Computed values

compound, system, functional, remark, result
pristine molybdenum (110) surface, "one impact of a neutral 25 eV Ar atom, incident along the normal, on a line that passes 0.87 Å from Mo at the top and 0.84 Å from Mo 2.1 Å below the top, slab at 0 K", r²SCAN molecular dynamics, "not checked against measurements; one trajectory, not a mean", final kinetic energy of the scattered Ar atom 9.30 eV; percentage of initial kinetic energy retained by the reflected argon 37.2 %; exit angle of the scattered Ar from the surface normal 29 °; scattering angle of reflected Ar relative to the incident direction 151 °
pristine copper (111) surface, "one impact of a neutral 35 eV Ar atom, impact along the surface normal, target point offset 0.1 Å from the highest Cu, lateral distances 0.10 Å to top Cu and 1.36 Å to subsurface Cu (2.1 Å deep), substrate temperature 0 K", r²SCAN molecular dynamics, "not checked against measurements; one trajectory, not a mean", final kinetic energy of the scattered Ar atom 4.05 eV; percentage of initial kinetic energy retained by the reflected argon 11.6 %; exit angle of the scattered Ar from the surface normal 16 °; scattering angle of reflected Ar relative to the incident direction 164 °
rearranged form of amorphous Si3N4 with NH2 and NH, "one impact of a neutral 25 eV Ar atom, incident along the normal, aimed at a point 0.1 Å from the highest Si atom, on a line that passes 0.60 Å from H 0.7 Å above the top and 0.66 Å from N at the top, slab at 0 K", r²SCAN molecular dynamics, "not checked against measurements; the total energy wasn't well conserved; one trajectory, not a mean; a learned potential made the glass", final kinetic energy of the scattered Ar atom 1.71 eV; percentage of initial kinetic energy retained by the reflected argon 6.8 %
F-Si(100)(2×1) with one Si-F bond on each dimer atom, "one impact of a neutral 15 eV Ar atom, incident along the normal, on a line that passes 1.31 Å from Si 2.5 Å below the top and 0.63 Å from Si 3.9 Å below the top, slab at 0 K", r²SCAN molecular dynamics, "not checked against measurements; one trajectory, not a mean", final kinetic energy of the scattered Ar atom 3.07 eV; percentage of initial kinetic energy retained by the reflected argon 20.5 %; exit angle of the scattered Ar from the surface normal 21 °; scattering angle of reflected Ar relative to the incident direction 159 °
single layer of MoS2, "one impact of a neutral 15 eV Ar atom, incident along the normal, aimed at a point 0.1 Å from the highest Mo atom, on a line that passes 1.77 Å from S at the top and 1.80 Å from S at the top, slab at 0 K", r²SCAN molecular dynamics, "not checked against measurements; one trajectory, not a mean", final kinetic energy of the scattered Ar atom 4.10 eV; percentage of initial kinetic energy retained by the reflected argon 27.3 %; exit angle of the scattered Ar from the surface normal 1 °; scattering angle of reflected Ar relative to the incident direction 179 °
free sheet of graphene, "one impact of a neutral 35 eV Ar atom, incident along the normal, on a line that passes 1.10 Å from C at the top and 1.11 Å from C at the top, slab at 0 K", r²SCAN molecular dynamics, "not checked against measurements; one trajectory, not a mean", final kinetic energy of the scattered Ar atom 1.53 eV; percentage of initial kinetic energy retained by the reflected argon 4.4 %; exit angle of the scattered Ar from the surface normal 20 °; scattering angle of reflected Ar relative to the incident direction 160 °
fluorinated monoclinic HfO2(-111) at a coverage of 18.3 F nm⁻², "one impact of a neutral 15 eV Ar atom, incident along the normal, aimed at a point 0.1 Å from the highest atom, which is F, on a line that passes 0.08 Å from F 1.8 Å above the top and 0.69 Å from Hf at the top, slab at 0 K", r²SCAN molecular dynamics, "not checked against measurements; the total energy wasn't well conserved; one trajectory, not a mean", final kinetic energy of the scattered Ar atom 0.50 eV; percentage of initial kinetic energy retained by the reflected argon 3.4 %
pristine tungsten (110) surface, "one impact of a neutral 50 eV Ar atom, incident along the normal, on a line that passes 0.87 Å from W at the top and 0.84 Å from W 2.1 Å below the top, slab at 0 K", r²SCAN molecular dynamics, "not checked against measurements; one trajectory, not a mean", final kinetic energy of the scattered Ar atom 26.26 eV; percentage of initial kinetic energy retained by the reflected argon 52.5 %; exit angle of the scattered Ar from the surface normal 30 °; scattering angle of reflected Ar relative to the incident direction 150 °